Calculated properties

[LAK on r²SCAN geometries] amorphous InGaZnO4 of low density (5.24 g/cm³), Zn atom (bonded to 4 O at 1.88 to 2.21 Å), defect-free, quenched sample 2 (remark: such values missed their lab check; a learned potential made the glass; the sign means little, as η is near 1): ⁶⁷Zn C_Q = 31.5 MHz
[PBEsol + Boltzmann transport with a constant relaxation time] orthorhombic Ge2 La1 Rh1 [Cmcm], at the r2SCAN equilibrium geometry, lattice constants ordered c < a < b (remark: the same calculation in r2SCAN missed its lab check on Hall coefficients for a constant mean free path; a component's sign depends on the scattering that is assumed; so anisotropic that a polycrystal's value can lie far from the mean): weak-field ordinary Hall coefficient at 295 K with the magnetic field along the a axis = 4.14 ×10⁻¹⁰ m³/C, weak-field ordinary Hall coefficient at 295 K with the magnetic field along the b axis = -0.018 ×10⁻¹⁰ m³/C, ordinary Hall coefficient R0 in the low-field limit (T = 295 K, H ∥ c, negative for electrons) = 1.95 ×10⁻¹⁰ m³/C, ordinary Hall effect (OHE) coefficient averaged over orientations at 295 K (weak field, negative for electrons) = 2.02 ×10⁻¹⁰ m³/C
[DD-PBE0] diffusion of the As interstitial or interstitialcy along the Σ13 (510)[001] symmetric tilt grain boundary in diamond-cubic Si, net charge 0 e (remark: not checked against measurements): defect formation energy difference ΔEf (segregated minus in bulk Si, negative if bound) = -2.09 eV
[r²SCAN ΔSCF on r²SCAN+rVV10 geometries] amorphous SiO2 with 4.1 OH per nm², C atom (in C5H9N2, which has no bond to the surface; bonded to H, C and N; one of 2 alike) of reacted 1,3-dimethylimidazol-2-ylidene (turned into C5H9N2 (with H from the slab, with no bond to the surface)), coverage 0.69 per nm² (remark: its lab check passed, but had no case like this; one small patch, and a learned potential made the glass; the surface is metastable, as it has a lower form; other products may be lower): C 1s core ionization energy (relative to the vacuum level of the surface with no adsorbate, calibrated using one experimental peak) = 292.13 eV
[HSEsol] wurtzite AlN [P63mc], oxygen at the nitrogen position next to magnesium at the aluminum position (O_N–Mg_Al), charge-state-specific ground-state geometry (remark: not checked against measurements): V_rel (q = 0) = 2.9 Å3, slope of the defect formation energy versus biaxial strain in the (001) plane (tensile positive) for charge state 0 = -81 meV/%, rate of change of the formation energy with uniaxial-stress tensile strain along [100], q = 0, lowest value over orientations = -31 meV/%, maximum ∂E_form/∂ε over orientations, uniaxial tension along [100] with lateral relaxation, charge state 0 = -23 meV/%
[r²SCAN+rVV10 with HSE06 band edges] monoclinic As2Se3 [P21/c], molybdenum in an interstitial position (Mo_i) (remark: a lower state may be missing; such peaks were too low in GaN): peak photon energy emitted if electron capture by the +1 charge state is radiative = 0.92 eV
[scalar-relativistic ωB97M-V] an isolated pair of neutral Rb and Ta atoms, lowest electronic state found, relative to the separate atoms (remark: not checked against measurements): interaction energy at a separation of 0.35 Å = 9177.4 eV, interaction energy at a separation of 0.4 Å = 6283.0 eV, interaction energy at a separation of 0.45 Å = 4434.4 eV, interaction energy at a separation of 0.5 Å = 3172.7 eV, interaction energy at a separation of 0.6 Å = 1660.3 eV, interaction energy at a separation of 0.7 Å = 936.9 eV
[transition-state theory on ωB97M-V//r²SCAN+rVV10 with a CCSD(T) cluster correction] otherwise H-saturated 4H-SiC(000-1), reaction CH3* → CH2* + H* (decomposition of an adsorbed fragment; the group's H moves to a surface C atom that is two bonds from its site) at two neighbouring top atoms (C-CH3 and bare C), periodic surface cell, 0.98 nm² (remark: r2SCAN+rVV10 missed its lab check on barriers): log k (base 10, s⁻¹), 1100 °C = 8.0, log k (base 10, s⁻¹), 1350 °C = 8.8, log k (base 10, s⁻¹), 1600 °C = 9.4
[r²SCAN+rVV10] TiN(111) capped by 1 ML O in the next-layer N positions, with one in three O bearing H, reaction [C5H13O2Si]* + Ru(tmm)(CO)3 → [C5H13O2Si]Ru(tmm)(CO)2* + CO (Ru(tmm)(CO)3 = tricarbonyl(trimethylenemethane)ruthenium) at a full inhibitor layer of trimethoxy(propyl)silane (bound by Si(nPr)(OMe)3 + H* → SiC5H13O2* + CH4O; 1.8 per nm²), less one molecule per cell,, simulation cell cross-section 1.62 nm² (remark: not checked against measurements): transition-state energy relative to the separated reactants = 1.08 eV, energy barrier with respect to the adsorbed state = 1.90 eV, adsorbed-product state energy with respect to the isolated reactants = 0.78 eV, E(separated products) − E(separated reactants) = 1.11 eV
[PBEsol at r²SCAN's lattice] zinc-blende GaP [F-43m], Cd on Ga's site next to interstitial H, charge 0, C3v symmetry, local vibrational mode: the highest of 4, mainly a stretch of P-H: harmonic vibrational frequency (64-site supercell, single k-point) = 2433 cm⁻¹
[transition-state theory on RPBE with r²SCAN+rVV10's prefactor] single Ru adatom on a pseudomorphic W monolayer on Ru(0001) (remark: not checked against measurements; the added element's arrangement is assumed): single-path hopping rate in the most favourable direction at 25 °C = 1e+06 s⁻¹, single-path hopping rate in the most favourable direction at 100 °C = 2.1e+07 s⁻¹, single-path hopping rate in the most favourable direction at 250 °C = 6.3e+08 s⁻¹, single-path hopping rate in the most favourable direction at 400 °C = 4.2e+09 s⁻¹
[LAK on r²SCAN geometries] amorphous 5:1:6 indium-gallium-zinc oxide, O atom (bonded to 1 Ga and 2 Zn at 1.82 to 1.95 Å), sample 2, generated by quenching, no defect introduced (remark: such values missed their lab check; a learned potential made the glass): C_Q (e²qQ/h) of ¹⁷O = 3.73 MHz
[r²SCAN-D4//ωB97X-D3(BJ)] the gas-phase dissociative ionization e⁻ + WO2H → W(O)H⁺ + O + 2 e⁻ (remark: not checked against measurements): thermochemical reaction threshold ΔE(0 K) = 15.50 eV
[B2GP-PLYP-D3(BJ)//ωB97X-D3(BJ)] gas-phase dissociation InMe3(NHMe2) → InMe3 + HNMe2 (remark: not checked against measurements): bond dissociation energy D_0 = 0.84 eV
[r²SCAN+rVV10] LaF3(0001), reaction La* + 3 F* + 3 C2H6(g) → La vacancy + La(C2H5)3(g) + 3 HF(g) at a top La atom (originally bonded to 9 F), 1.33 nm² cell (remark: this method missed its lab check on which materials etch): overall reaction energy per atom removed = 14.64 eV
[r2SCAN] noncentrosymmetric orthorhombic Pca2₁ polymorph of HfO2, (001) thin film under +1% biaxial strain (remark: not checked against measurements): a-axis lattice parameter = 5.299 Å, unit-cell parameter b = 5.080 Å, cell parameter c = 5.030 Å
[HSE06] V_O–H complex near the a-SiO2/a-InGaZnO4 interface, model 2, in the amorphous InGaZnO4, 2.1 Å away from interface 2 (remark: one site in one model): total spin magnetisation in charge state +1 = 0.00 μ_B, shortest interatomic distance from the H atom to a bonded neighbour, In, charge state +1 = 1.973 Å, IAO charge of the H atom, charge state +1 = -0.33 e
[B2GP-PLYP-D3(BJ)//ωB97X-D3(BJ)] gas-phase reaction e + SnOI2 → SnOI⁺ + I + 2e with rearrangement of the fragment ion (remark: not checked against measurements): thermochemical reaction threshold ΔE(0 K) = 9.49 eV
[r²SCAN-D4/SMD//B3LYP-D4] the aqueous cleavage of the Si-O bond of Si(OSiH3)2F-OSiH3 (a cluster model of SiO2) by HF with acetic acid, 3 further explicit waters, etchant at 1 mol/L, its parts already together, associative path (remark: this method missed its lab check): relative Gibbs energy of the pre-reactive complex (25 °C, separated reactants as zero) = 31.8 kJ/mol, G_rel of the 1st TS (forming Si–F bond, 25 °C, zero at separated reactants) = 41.6 kJ/mol, ΔG of the first intermediate (adduct) vs. separated reactants at 25 °C = 24.3 kJ/mol, Gibbs free energy of the second intermediate (adduct) relative to the separated reactants at 25 °C = 40.5 kJ/mol, Gibbs free energy of the product complex relative to the separated reactants at 25 °C = 31.9 kJ/mol
[RPBE//r²SCAN+rVV10] fluorinated α-Al2O3(0001) with 15.3×10¹⁴ F/cm², reaction AlH2* + F* → Al vacancy + AlH2F(g) at a top Al atom (originally bonded to 3 O and 3 F), 1.37 nm^2 surface supercell (remark: not checked against measurements): energy change on desorption of the etch product = 2.15 eV
[LC-ωPBE-D3(BJ)/SMD//B3LYP-D4 with no outer waters] [Al(H2O)6]³⁺ + C2F3O2⁻ ⇌ [Al(C2F3O2)(H2O)5]²⁺ + H2O in water, ligand, in any protonation state: trifluoroacetate (remark: the same calculation in ωB97M-V/SMD missed its lab check; the method's mean absolute error on like measurements is 8.8 log units): log10 of the stability constant at 25 °C = 6.5
[r²SCAN+rVV10 on rescaled r²SCAN geometries] cubic Al1 Ni3 [Pm-3m], one B atom captured by the Al monovacancy, vacancy creation plus B insertion beside 8 Ni, B2H6 dissociating to supply B and give off H2, removed Al at the pure element's chemical potential (remark: not checked against measurements; run without spin, though r2SCAN would give the crystal moments): solution energy E_sol excluding zero-point energy = 2.52 eV, impurity solution energy after r2SCAN zero-point correction = 2.13 eV
[HSE06] wz-BeO with a cation-site Mg concentration of 50%, zero stress, single Be24Mg24O48 SQS, monodomain state (remark: not checked against measurements): piezoelectric coefficient d33 = 22.6 pm/V, piezoelectric coefficient d31 = -9.0 pm/V, piezoelectric coefficient d15 = -2.1 pm/V, effective thin-film piezoelectric constant d33,f, clamped in plane, along c = 11.70 pm/V
[r²SCAN+rVV10//rev-vdW-DF2] the reaction CH* → C* + H* on Al-terminated θ-CuAl2(001) (remark: the same calculation in rev-vdW-DF2 missed its lab check): intrinsic activation energy of the surface step, from the adsorbed reactant = 2.46 eV
[r2SCAN] cubic Al3 Sc1 [Pm-3m], freestanding NW (wire axis ∥ [100], D = 2.16 nm), wire stoichiometry Al66Sc22, 88 atoms in the 1D unit cell: DOS at EF = 0.355 states/(eV atom)
[rev-vdW-DF2] adsorbed layer of H atoms on Al-terminated NiAl(100), cell cross-section 1.0 nm^2: work function at a coverage of 14.1 per nm² = 6.38 eV, mean atoms-in-molecules (Bader) net charge per adsorbate at 14.1 per square nanometre = -0.62 e, work function at a coverage of 16.1 per nm² = 6.30 eV, mean atoms-in-molecules (Bader) net charge per adsorbate at 16.1 per square nanometre = -0.61 e, work function at a coverage of 20.1 per nm² = 6.07 eV, mean atoms-in-molecules (Bader) net charge per adsorbate at 20.1 per square nanometre = -0.61 e
[scalar-relativistic r²SCAN] Sc–Ag pair (neutral atoms, isolated), lowest electronic state found, unrestricted calculation: expectation value of the total spin-squared operator S² at r = 2 Å = 2.01, expectation value of the total spin-squared operator S² at r = 2.2 Å = 2.01, expectation value of the total spin-squared operator S² at r = 2.4 Å = 2.01
[detailed balance with unit sticking on RPBE//rev-vdW-DF2] RhI3 adsorbed on Si-terminated MnP-type RhSi(011) (axes b < a < c) (remark: the same calculation in rev-vdW-DF2 missed its lab check on binding energies): log10 of the thermal desorption rate constant k_des in s⁻¹ at 200 °C = -18.1, log10 of the thermal desorption rate constant k_des in s⁻¹ at 300 °C = -11.8, log10 of the thermal desorption rate constant k_des in s⁻¹ at 400 °C = -7.4
[ωB97M-V//ωB97X-D3(BJ)] gas-phase dissociative ionization e⁻ + HfMe(OMe) → Hf(OMe) + CH3⁺ + 2 e⁻ (remark: not checked against measurements): thermochemical reaction threshold ΔE(0 K) = 12.67 eV
[r²SCAN-D4/SMD//B3LYP-D4] Si–O bond cleavage in Si(OH)F2-OSiH3 (a cluster model of SiO2) by F⁻ in aqueous solution, 1 M etchant, 6 more waters treated explicitly, associative channel (remark: this method missed its lab check): relative free energy ΔG of the Si–O bond-breaking transition state TS5 at 25 °C (separated reactants taken as zero) = 20.3 kJ/mol, Gibbs free energy of the product complex relative to the separated reactants at 25 °C = -17.3 kJ/mol
[RPBE on r²SCAN geometries] cubic Al [Fm-3m], substitutional S on the Al site at the maximum of the generalized stacking fault energy (GSFE) curve for 1/6[11-2] slip on the (111) plane (remark: not checked against measurements; a lower structure may be missing): E_seg at the site nearest the fault plane, negative for binding = -0.241 eV
[r²SCAN+rVV10] clean Si(001)-2×1 with one As atom at the nearest top-layer site of the same type, not bonded to the site, reaction BH3(g) → BH2* + H* (dissociative adsorption) at the two atoms of one dimer (bare Si and bare Si), periodic surface cell, 2.36 nm²: TS distance between the B and Si atoms that become bonded = 1.98 Å, TS distance between the H and Si atoms that become bonded = 1.53 Å, R(B-H) in the transition-state geometry, bond broken = 1.89 Å, lower bound on ν_imag at the transition state = 299 cm⁻¹